DFT results

| formula | symmetry | method | result |
|---|---|---|---|
| tetragonal Au2RuOs3Sc6 | I4mm | PET-OMAD-S (machine-learned potential) | shear modulus (Hill average) 58.87 GPa; Young's modulus (Hill average) 154.8 GPa; highest zone-centre vibration of the computed cell 317.7 cm⁻¹; energy of mixing from Sc3Ru2Au and Sc3Os2Au in the P4/mmm structure 0.775 meV/atom; Poisson's ratio (Hill average) 0.314; longitudinal speed of sound in a polycrystal 4.451 km/s |
| orthorhombic Zn3Se2Te | Pmm2 | Stillinger-Weber (force field) | shear modulus (Hill average) 32.30 GPa; Young's modulus (Hill average) 84.60 GPa; Poisson's ratio (Hill average) 0.309; longitudinal speed of sound in a polycrystal 4.661 km/s; transverse speed of sound in a polycrystal 2.448 km/s; elastic Debye temperature 279.8 K |
| In2AlGaSbAs3 | Cm | PBEsol | shear modulus (Hill average) 29.68 GPa; Young's modulus (Hill average) 75.93 GPa; highest zone-centre vibration of the computed cell 344.8 cm⁻¹; energy of mixing from In2Al2SbAs3 and In2Ga2SbAs3 in the Cm structure 9.465 meV/atom; Poisson's ratio (Hill average) 0.279; Vickers hardness (empirical estimate) 4.481 GPa |
| orthorhombic Ta2Nb2AsBi3 | Pmm2 | PET-OMat-S (machine-learned potential) | shear modulus (Hill average) 49.97 GPa; Young's modulus (Hill average) 131.8 GPa; Poisson's ratio (Hill average) 0.319; longitudinal speed of sound in a polycrystal 3.994 km/s; transverse speed of sound in a polycrystal 2.060 km/s; elastic Debye temperature 245.0 K |